Calculated properties

- monoclinic N5Sc4Y (C2/m), -4.5% (010) biaxial strain, out-of-plane dimension fixed: PET-OMAD-S (machine-learned potential) strain energy 78.62 meV/atom, avg. in-plane stress (+ = tension) -26.16 GPa
- NbReS4, free-standing 2D crystal: DFT (PBEsol) CBM depth below vacuum 4.39 eV